Computed values

* CN4Si2 in Aea2, Ir substitutional on C (IrC), with the pure elements as reservoirs: hybrid DFT (HSE06) (remark: a hybrid suits this metal reservoir poorly; not checked against measurements) formation energy for E_F in the middle of the band gap 4.93 eV, energetically most favorable charge state, Fermi level halfway between VBM and CBM -1 e, formation energy at the VBM for charge state +1 3.61 eV, formation energy at the VBM for charge state 0 5.46 eV, formation energy at the VBM for charge state -1 7.82 eV, formation energy at the VBM for charge state -2 11.98 eV
* the aqueous cleavage of the Si-C bond of SiF3-C2H5 (a cluster model of a low-k film, as made or after a plasma) by OH⁻, 3 further explicit waters, etchant at 1 mol/L, associative path: ωB97M-V/SMD//B3LYP-D4 (remark: this method missed its lab check) Gibbs free energy of the reactant complex relative to the separated reactants at 25 °C 33.8 kJ mol⁻¹, first transition-state free energy with respect to infinitely separated reactants (silicon–oxygen bond formation and hydrogen transfer, 25 °C) 35.7 kJ mol⁻¹, relative Gibbs energy of the intermediate adduct (25 °C, separated reactants taken as zero) -46.0 kJ mol⁻¹, relative free energy of the second TS (reference: separated reactants), Si–O bond forming and Si–C bond breaking with transfer of H, 25 °C 95.1 kJ mol⁻¹, ΔG(separated reactants → product complex) at 25 °C -153.1 kJ mol⁻¹
* rutile O2Ti in P4_2/mnm, Pt substitutional on Ti (PtTi), charge -1, spin 1/2, about D2h symmetry, nucleus: O with 2 Ti at 1.91 to 1.95 Å and 1 Pt at 2.02 Å, 2.02 Å from the atom with the most spin, mean of 4 alike: DD-PBE0 on HSE06 geometries Fermi contact hyperfine coupling a_iso of ¹⁷O -12.4 MHz, ¹⁷O anisotropic HFCC A_aniso (A∥ = A_iso + 2A_aniso) -1.02 MHz, ¹⁷O quadrupolar coupling constant C_Q -6.02 MHz, net spin within the atom's Voronoi cell 0.006 electrons
* bare θ-TaN(0001), ending in Ta, etch step CH3Cl(g) → CH3 (on 3 Ta) + Cl (on 3 Ta) (CH3Cl breaking its C-Cl bond), 0.89 nm² cell: r²SCAN+rVV10 (remark: its electronic state is in doubt; the surface is metastable, as it has a lower form) ZPVE correction to the activation barrier from the adsorbed state -0.05 eV, ΔZPE of the transition state relative to the separated reactants -0.05 eV, zero-point vibrational energy correction to the adsorption energy before reaction -0.01 eV, ΔE_ZPE for the reaction, from isolated reactants to product -0.07 eV
* N substituting for O near the a-HfO2/a-InGaZn4O7 interface, 5.5 Å into the amorphous HfO2 from interface 2, at a site bonded to 4 Hf: HISS (remark: one site in one model; a metastable level in HSE06; the same calculation in HSE06 missed its lab check) defect level (0/-1) above E_V of a-InGaZn4O7 2.14 eV
* [Hf(H2PO4)2(H2O)6]2+ in water, dodecahedral, singlet, ligand bound by 2 phosphoryl O, protonated at phosphoryl O ×4; ligand, in any protonation state: phosphate: ωB97M-V/SMD//B3LYP-D4 with no outer waters lowest hafnium–phosphoryl O Wiberg bond order 0.63, max WBI(Hf–O_phosphoryl) to the ligand 0.66, lowest Hf–OH2 Wiberg bond index 0.34, Hf–H₂O Wiberg bond order (highest value) 0.40
* oxygen vacancy (V_O) close to the interface of ZnO(11-20) with amorphous Al2O3, 5.3 Å into the amorphous Al2O3 from interface 1, at a site bonded to 3 Al, Fermi level at the VBM of ZnO, against O2 molecules: DFT (r2SCAN) (remark: one site in one model; includes a wider rearrangement of the stack; not converged with the cell's size; a lower structure may be missing; not checked against measurements) E^f (q = +2) 1.12 eV
* wurtzite GaN, Ru substitutional on Ga (RuGa), charge +2, spin 1/2, about Cs symmetry, nucleus: Ga with 4 N at 1.93 to 2.03 Å, 3.26 Å from the atom with the most spin: PBEsol on HSE06 geometries (remark: the isotropic part lacks core polarization) gallium-69 contact hyperfine constant 20.7 MHz, ⁶⁹Ga anisotropic hyperfine parameter b (A∥ = a + 2b) 6.68 MHz
* Al diffusion along the Σ13 (31-40)[0001] symmetric tilt grain boundary in hcp Ru: RPBE (remark: the same calculation in r2SCAN missed its lab check) excess energy of Al on a substitutional site over the most favorable Al configuration there 0.00 eV, excess energy of the Al_Ru–V_Ru defect complex over the most favorable Al state there 1.14 eV, energy penalty for Al as an interstitial or interstitialcy relative to its most stable state there 1.74 eV
* gas-phase reaction Al(C2H5)3 + HBr → Al(C2H5)2Br + C2H6: ωB97M-V//ωB97X-D3(BJ) Eckart tunneling correction factor for the highest transition state at 100 °C 1, Eckart tunneling correction factor for the highest transition state at 200 °C 1, Eckart tunneling correction factor for the highest transition state at 300 °C 1, Eckart tunneling correction factor for the highest transition state at 400 °C 1
* reaction of Sn(CH3)(OH)2-OSn(OH)2CH3 with H2PO4⁻ in water breaking the Sn-O bond (cluster model of a tin-oxo resist), 3 further explicit waters, etchant at 1 mol/L, a path on which the metal first binds the new group: ωB97M-V/SMD//B3LYP-D4 (remark: this method missed its lab check; includes the metal's uptake of water; the metal may hold too few waters; forms with a further bridge, which can be much lower, were left out) electronic energy, with respect to the isolated reactants, of the second intermediate with the bond unbroken and a new group other than H2O bound to the metal centre -117.8 kJ mol⁻¹, electronic energy of the post-reaction complex with respect to the separated reactants -100.8 kJ mol⁻¹
* zinc-blende SZn, Te substitutional on S (TeS): DD-RSH-CAM distance between Te and its nearest neighbor Zn in the +1 charge state 2.58 Å, Te dopant offset from the lattice site at q = +1 0.05 Å
* HfO4Si in I4_1/amd, La–H defect pair (La_Hf–H_i), charge +2, spin 1, about C1 symmetry, nucleus: O with 1 Si at 1.64 Å and 1 Hf at 2.07 Å, 6.67 Å from the atom with the most spin: PBEsol on HSE06 geometries (remark: the defect's images may have set the spin's place) Fermi contact hyperfine coupling a_iso of ¹⁷O -19.8 MHz, ¹⁷O anisotropic HFCC A_aniso (A∥ = A_iso + 2A_aniso) -34.1 MHz, ¹⁷O quadrupolar coupling constant C_Q -6.16 MHz, net spin within the atom's Voronoi cell 0.427 electrons
* amorphous Ga-Zn-O with Ga:Zn = 2:1, O atom (of a hydroxyl; neighbours Ga at 1.87 Å (which has 5 O), Ga at 1.98 Å (5 O); H at 0.980 Å; 0.98 Å from the defect) at interstitial H (charge +1; as a hydroxyl; nearest metals Ga at 2.4 Å, Zn at 2.5 Å, Ga at 2.6 Å, Ga at 3.0 Å and Ga at 3.1 Å): HSE06 on r²SCAN geometries (remark: such values missed their lab check; a learned potential made the glass) NQCC C_Q for ¹⁷O 7.40 MHz, electric field gradient asymmetry parameter 0.51
* the gas-phase protolysis Ga(NH2)F2 + NH3 → Ga(NH2)2F + HF: ωB97X-D3(BJ) newly formed H–F bond distance in product 2 0.93 Å, MBO(H–F) for the new bond in the second product 0.97
* amorphous oxide with a metal composition of In:Ga:Zn = 2:1:3, O atom (of a hydroxyl; neighbours Ga at 1.91 Å (which has 4 O), Zn at 2.23 Å (5 O), In at 2.30 Å (6 O); H at 1.012 Å; 1.01 Å from the defect) at interstitial H (charge +1; as a hydroxyl; nearest metals Ga at 2.2 Å, Zn at 2.4 Å, Zn at 2.6 Å, Ga at 2.9 Å and In at 2.9 Å): r²SCAN with half a core hole (remark: such values missed their lab check; a learned potential made the glass) O K-edge XANES onset shift (same atom, with defect minus without) 1.80 eV, shift of the intensity-weighted mean energy of the O K-edge absorption vs. the same atom with the defect absent 1.18 eV